Q: What does MACE-MPA-0 (machine-learned potential) give for the ScTaGe$_{4}$ (110) surface in F222 (8.8 Å thick film)?
A: The surface energy is 1.38 J/m^2.